DFT results

With MACE-MPA-0 (machine-learned potential), we obtain for Y2ScIn3Se6 (space group C2/m) an atomic volume of 28 Å³ per atom.
With r2SCAN+rVV10, we obtain for Al1 Co1 Ir1 Sc1 (space group I4̄m2, No. 119) an atomic volume of 14 Å³ per atom.
Calculations on Fe1 Ga1 In1 Mn1 (space group Pmmm, No. 47) (-2% biaxial strain in the (010) plane) with PBEsol yield an atomic volume of 14 Å³ per atom.
Calculations on Au1 V8 (space group I4/mmm, No. 139) with TM yield a calculated energy band gap of 0.0 eV.
Calculations on ZrRh2 (space group Fd-3m) with PBEsol yield a lowest q = 0 optical phonon frequency ν_opt (minus sign if imaginary) of -91.12 cm-1.
Calculations on Cu1 Ga1 Ir1 Zn1 (space group F4̄3m, No. 216) with LDA yield a density of states N(E) averaged over approximately EF ± 0.2 eV of 0.376 states/eV per atom and an average Fermi velocity of 8.247 10⁵ m/s.
Calculations on Ba1 Bi1 F1 Sr1 (space group P4/nmm, No. 129) with r2SCAN+D3(BJ) (remark: doubtful) yield an electron band mass of 1.15 m0.
Calculations on Ge2 Nb1 O6 Sc1 (space group Amm2, No. 38) with r2SCAN yield a bulk modulus B0 of 92 GPa.